Computed values

Calculations on Cd$_{5}$Hg$_{2}$S$_{7}$ in R3m, no. 160 (at the lattice parameters of Cd$_{5}$Hg$_{2}$Se$_{7}$) with HSE06 yield a computed minimum direct band gap of 1.095 eV.

With HSE06, we obtain for beta-GeO$_{8}$P$_{2}$Sr (-1.2% biaxial strain parallel to (001)) a computed minimum direct band gap of 6.771 eV and a median photon energy of the optical transitions of 14.65 eV.

Calculations on silver tantalate in C2/m, no. 12 (external pressure of 6 GPa) with M08-SO yield a computed minimum direct band gap of 6.523 eV.

Calculations on BrCdPSr in R3m, no. 160 with DSH yield a computed minimum direct band gap of 2.326 eV.